First-principles data

formula  system  method  remark  maximum restoring force on the departing fragment [eV/Å]  vertical rise of the escaping fragment at the force maximum [Å]
Si(100)-(2×1):H surface (initially one H per dimer atom) with HF added at a coverage of 3.4 nm⁻²  recoil ejection of F from the surface, kick along the outward normal to the F atom, which has 1 F-Si bond to the surface and is outermost, 1.18 nm² cell at 0 K, one trajectory after a recoil of 5.929 eV, the departing fragment being the kicked atoms with any ligands that hung on them, less any that have broken away  r2SCAN molecular dynamics  may be off, as the trajectory didn't conserve energy well  4.55  1.64